[r2SCAN] beta-Si3N4 (P63/m), O on N's site next to a vacancy of N (remark: the host may rearrange around O_N–v_N(-3); the host may rearrange around O_N–v_N(-4); O_N–v_N(-4) may not be converged): (3−/4−) charge transition level above the VBM = 4.68 eV
[r2SCAN] (AlxLu1−x)2O3 (x = 0.979) (No. 167), statistically disordered mixed crystal: alloy mixing energy E_mix = 15.6 meV per atom, regular solution parameter Ω = 1.917 eV per shared site, theoretical density = 4.18 g/cm³, excess volume relative to Vegard's law = 0.1 %